Calculated properties

adsorbate-free wurtzite-type ZnO(10-10), surface Zn atom (bonded to 3 O, and to C of the adsorbate; 0.2 Å above the adsorbate-free surface's top heavy atom) beside the adsorbed product of the step ZnEt2 → ZnEt* + Et*, 0.75 nm⁻² coverage by r²SCAN+rVV10 (remark: the product may have lower forms) => d<sub>min</sub>(Zn–O) 2.01 angstrom, longest Zn-O bond distance 2.10 angstrom, distance from surface Zn to the bonded C atom of the adsorbate 1.98 angstrom